Calculated properties

MgO [P6$_3$mc] (on the lattice of ZnO) was studied in SevenNet-l3i5 (machine-learned potential), where its elastic tensor component C$_{44}$ equals 42.68 GPa, its Hill-averaged Poisson ratio equals 0.314, its polycrystalline longitudinal sound velocity equals 8.063 km/s, its transverse wave speed c$_T$ in a polycrystalline solid equals 4.196 km/s and its elastic Debye temperature θ$_D$ equals 604.0 K. Experiment gives unstrained MgO (Fm-3m) a Debye temperature of 942 K (298 K, from elastic constants, sound velocities). Experiment gives unstrained MgO (periclase, Fm-3m) a longitudinal speed of sound of 9.692 km/s (single crystal, 298 K, isotropic average from single-crystal data). Experiment gives unstrained MgO (rock salt, Fm-3m) a Poisson's ratio of 0.182 (298 K, Hill average from single-crystal constants, ultrasonic pulse) and a transverse speed of sound of 6.049 km/s (300 K, Hill average from single-crystal constants, ultrasonic pulse).
Within r²SCAN+rVV10, LuScAl2O6 [P4/mmm] is found to have an electron band mass of 0.76 m_e.